{"compound": "B2H6 adsorbed on the clean Co(0001) surface", "system": "coverage 1.19 per nm², reacted: split into B2H5 (on Co) and H (on Co), 2 B-H bonds opened", "method": "r2SCAN+rVV10", "net Bader charge of the original adsorbate species [e]": -0.93, "change in surface work function due to the adsorbate [eV]": -0.32, "absolute value of the Hirshfeld magnetic moment on the adsorbate [μB]": 0.05}
{"compound": "Cl2 adsorbed on bare TiN(100)", "system": "coverage 0.86 per nm², reacted: split into 2 × Cl (on Ti), 1 Cl-Cl bond opened", "method": "r2SCAN+rVV10", "net Bader charge of the original adsorbate species [e]": -1.34, "change in surface work function due to the adsorbate [eV]": 1.59}
{"compound": "HF/hexagonal La2O3(0001) (clean)", "system": "coverage 0.83 per nm², reacted: split into F (on La) and H (on O), 1 F-H bond opened", "method": "r2SCAN+rVV10", "net Bader charge of the original adsorbate species [e]": -0.26, "E_vac(after adsorption) − E_vac(before adsorption) [eV]": -0.05}
{"compound": "GeH4 adsorbed on the clean Pt(111) surface", "system": "coverage 0.94 per nm², reacted: split into GeH (on Pt) and 3 × H (on Pt), 3 Ge-H bonds opened", "method": "r2SCAN+rVV10", "net Bader charge of the original adsorbate species [e]": 0.61, "change in surface work function due to the adsorbate [eV]": -0.66}
{"compound": "Br2 adsorbed on the clean Ir(111) surface", "system": "coverage 0.98 per nm², reacted: split into 2 × Br (on Ir), 1 Br-Br bond opened", "method": "r2SCAN+rVV10", "net Bader charge of the original adsorbate species [e]": -0.45, "change in surface work function due to the adsorbate [eV]": -0.60}
{"compound": "F2 adsorbed on θ-TaN(0001), with a full layer of NH in the places of the next N", "system": "coverage 1.12 per nm², reacted: split into 2 × F (on Ta), 1 F-F bond opened", "method": "r2SCAN+rVV10", "remark": "an idealized termination", "net Bader charge of the original adsorbate species [e]": -1.42, "change in surface work function due to the adsorbate [eV]": 0.78}
{"compound": "InCl3 adsorbed on the clean W(110) surface", "system": "coverage 0.88 per nm², reacted: split into In (on W) and 3 × Cl (on W), 3 In-Cl bonds opened", "method": "r2SCAN+rVV10", "net Bader charge of the original adsorbate species [e]": -1.80, "change in surface work function due to the adsorbate [eV]": -0.52}
{"compound": "HCl/r-TiO2(110) (clean)", "system": "coverage 0.87 per nm², reacted: split into Cl (on Ti) and H (on O), 1 Cl-H bond opened", "method": "r2SCAN+rVV10", "net Bader charge of the original adsorbate species [e]": 0.04, "E_vac(after adsorption) − E_vac(before adsorption) [eV]": 0.12}
{"compound": "trimethylindium on clean Ru(0001)", "system": "coverage 0.99 per nm², reacted: split into InCH3 (on Ru) and 2 × CH3 (on Ru), 2 In-C bonds opened", "method": "r2SCAN+rVV10", "net Bader charge of the original adsorbate species [e]": -0.32, "change in surface work function due to the adsorbate [eV]": -1.01}
{"compound": "SiH4 adsorbed on the clean Ti(0001) surface", "system": "coverage 0.84 per nm², reacted: split into SiH (on Ti) and 3 × H (on Ti), 3 Si-H bonds opened", "method": "r2SCAN+rVV10", "remark": "the slab's magnetism is unchecked; the slab's magnetism is probably much exaggerated; some Bader basins are ill defined", "net Bader charge of the original adsorbate species [e]": -3.19}
{"compound": "F2 on bare NiSi(010), Miller indices referred to the Pnma cell with b as the short axis", "system": "coverage 0.89 per nm², reacted: split into 2 × F (on Si), 1 F-F bond opened", "method": "r2SCAN+rVV10", "remark": "the thin slab distorts; the surface is metastable, as it has a lower form", "net Bader charge of the original adsorbate species [e]": -1.77, "change in surface work function due to the adsorbate [eV]": 0.33}
{"compound": "OH on H-terminated diamond(100)-(2×1), one H per dimer atom", "system": "coverage 0.99 per nm², reacted: OH2 (with H from the surface, unbound)", "method": "r2SCAN+rVV10", "net Bader charge of the original adsorbate species [e]": -0.61, "E_vac(after adsorption) − E_vac(before adsorption) [eV]": 0.33, "absolute value of the Hirshfeld magnetic moment on the adsorbate [μB]": 0.06}
{"compound": "I2 adsorbed on the clean Cu(111) surface", "system": "coverage 1.14 per nm², reacted: split into 2 × I (on Cu), 1 I-I bond opened", "method": "r2SCAN+rVV10", "net Bader charge of the original adsorbate species [e]": -0.61, "change in surface work function due to the adsorbate [eV]": -0.20}
{"compound": "O2 adsorbed on the clean Ta(110) surface", "system": "coverage 0.81 per nm², reacted: split into 2 × O (on Ta), 1 O-O bond opened", "method": "r2SCAN+rVV10", "net Bader charge of the original adsorbate species [e]": -2.53, "change in surface work function due to the adsorbate [eV]": -0.16, "absolute value of the Hirshfeld magnetic moment on the adsorbate [μB]": 0.00}
{"compound": "MeOH adsorbed on bare β-Si3N4(0001)", "system": "coverage 0.67 per nm², reacted: split into CH3O (on Si) and H (on N), 1 O-H bond opened", "method": "r2SCAN+rVV10", "remark": "the surface is metastable, as it has a lower form", "net Bader charge of the original adsorbate species [e]": -0.42, "E_vac(after adsorption) − E_vac(before adsorption) [eV]": -0.28}
{"compound": "XeF2 adsorbed on the clean Ni(111) surface", "system": "coverage 1.20 per nm², reacted: split into Xe (unbound) and 2 × F (on Ni), 2 Xe-F bonds opened", "method": "r2SCAN+rVV10", "net Bader charge of the original adsorbate species [e]": -1.34, "change in surface work function due to the adsorbate [eV]": -0.13, "absolute value of the Hirshfeld magnetic moment on the adsorbate [μB]": 0.14}
{"compound": "HCl/monoclinic ZrO2(001) adsorption system, bare surface", "system": "coverage 0.93 per nm², reacted: split into Cl (on Zr) and H (on O), 1 Cl-H bond opened", "method": "r2SCAN+rVV10", "remark": "the surface is metastable, as it has a lower form", "net Bader charge of the original adsorbate species [e]": -0.09, "E_vac(after adsorption) − E_vac(before adsorption) [eV]": 0.32}
{"compound": "XeF2 adsorbed on bare AlN(10-10)", "system": "coverage 1.08 per nm², reacted: split into Xe (on Al) and 2 × F (on Al), 2 Xe-F bonds opened", "method": "r2SCAN+rVV10", "net Bader charge of the original adsorbate species [e]": -1.77, "E_vac(after adsorption) − E_vac(before adsorption) [eV]": 0.51, "absolute value of the Hirshfeld magnetic moment on the adsorbate [μB]": 0.00}
{"compound": "GeCl4 on the bare (001) surface of TiSi2 in the C54 structure", "system": "coverage 0.64 per nm², reacted: split into Ge (on Si) and 4 × Cl (on Ti), 4 Ge-Cl bonds opened", "method": "r2SCAN+rVV10", "remark": "the thin slab distorts; the surface is metastable, as it has a lower form", "net Bader charge of the original adsorbate species [e]": -2.13, "change in surface work function due to the adsorbate [eV]": 1.00}
{"compound": "F2 on (2×1) Si0.5Ge0.5(100) with the dimer dangling bonds saturated by hydrogen, one H per dimer atom", "system": "coverage 0.82 per nm², reacted: split into 2 × F (on Si), 1 F-F bond opened", "method": "r2SCAN+rVV10", "remark": "one random arrangement of the alloy", "net Bader charge of the original adsorbate species [e]": -1.77, "E_vac(after adsorption) − E_vac(before adsorption) [eV]": 0.19}
{"compound": "F2 adsorbed on Si(111)-(1×1)-H with monolayer H termination of the top Si atoms", "system": "coverage 0.87 per nm², reacted: split into 2 × F (on Si), 1 F-F bond opened", "method": "r2SCAN+rVV10", "remark": "some Bader basins are ill defined", "net Bader charge of the original adsorbate species [e]": -1.76}
{"compound": "F2 on defective single-layer MoS2 (unsupported), with 1 in 16 S sites of the top S layer vacant", "system": "coverage 0.72 per nm², reacted: split into 2 × F (on Mo), 1 F-F bond opened", "method": "r2SCAN+rVV10", "net Bader charge of the original adsorbate species [e]": -1.33, "E_vac(after adsorption) − E_vac(before adsorption) [eV]": 0.15}